Calculated properties

GaAlAsSb in No. 156, (11-20) face, 8.3 Å slab by PET-OMat-S (machine-learned potential) -> surface energy 0.4 J/m²
fcc calcium metal in No. 225, (110) face, 5.9 Å slab by DFT-PBE -> surface energy 0.5 J/m²
RuCuAl4 in No. 166, (11-20) face, 8.2 Å slab by DFT-PBEsol -> surface energy 1.5 J/m²
W2MoSi6 in C222, (001) surface, 13.2 Å film by DFT-PBE (remark: doubtful: it includes the strain energy of another functional's geometry) -> surface energy 2.0 J/m²
RhCoPt2 in C2/m, (010) surface, 8.1 Å film by MACE-MPA-0 (machine-learned potential) -> surface energy 2.2 J/m²
CsCl-type CsAu in Pm-3m, (110) surface, 9.3 Å film by DFT-PBE -> surface energy 0.1 J/m²
RuAsN in No. 31, (100) face, 7.1 Å slab by DFT-r2SCAN (remark: doubtful: it includes the strain energy of another functional's geometry) -> surface energy 1.6 J/m²
PbSiGe2 in No. 31, (100) face, 8.4 Å slab by DFT (LDA) (remark: doubtful: it includes the strain energy of another functional's geometry) -> surface energy 0.9 J/m²
CdHgZnTe3 in Imm2, (100) surface, 9.0 Å film by PET-OMat-S (machine-learned potential) -> surface energy 0.2 J/m²
ordered NbAs0.5P0.5 in No. 44, (010) face, 3.4 Å slab by DFT-PBEsol (remark: doubtful: it includes the strain energy of another functional's geometry) -> surface energy 2.1 J/m²
WC-type niobium(III) nitride, (11-20) face, 7.3 Å slab by PET-MAD-S 1.6 (machine-learned potential) -> surface energy 3.3 J/m²
TiMoP2 in No. 44, (010) face, 9.8 Å slab by SevenNet-l3i5 (machine-learned potential) -> surface energy 2.0 J/m²
LaIr2As2 in No. 129, (100) face, 4.3 Å slab by PW91 (remark: doubtful: it includes the strain energy of another functional's geometry) -> surface energy 0.9 J/m²
ordered SnS0.5Te0.5 in No. 166, (11-20) face, 4.3 Å slab by PET-OMat-S (machine-learned potential) -> surface energy 0.1 J/m²
VCo2Sn in No. 225, (110) face, 4.3 Å slab by MACE-MPA-0 (machine-learned potential) -> surface energy 1.3 J/m²
tetragonal hafnium(IV) oxide, (100) face, 10.8 Å slab by DFT (LDA) (remark: doubtful: it includes the strain energy of another functional's geometry) -> surface energy 1.4 J/m²
Ta2WMo2 in No. 12, (100) face, 19.6 Å slab by EAM (force field) -> surface energy 2.4 J/m²
ordered Ga0.2Al0.8Sb in No. 44, (100) face, 6.5 Å slab by DFT-r2SCAN -> surface energy 0.7 J/m²
Ti2CSi in No. 44, (100) face, 8.8 Å slab by DFT-PBEsol -> surface energy 2.2 J/m²
Ta2NbN3 in No. 44, (010) face, 4.5 Å slab by DFT-PBEsol -> surface energy 3.5 J/m²
B20 ruthenium monosilicide, (001) face, 7.1 Å slab by MACE-MPA-0 (machine-learned potential) -> surface energy 2.1 J/m²
HfCu in No. 221, (110) face, 6.8 Å slab by DFT-PBE (remark: doubtful: it includes the strain energy of another functional's geometry) -> surface energy 1.8 J/m²
Na2MnCl4 in No. 55, (010) face, 12.0 Å slab by MACE-MPA-0 (machine-learned potential) -> surface energy 0.2 J/m²
MoFe2B4 in No. 71, (001) face, 18.8 Å slab by SevenNet-0 (machine-learned potential) -> surface energy 2.3 J/m²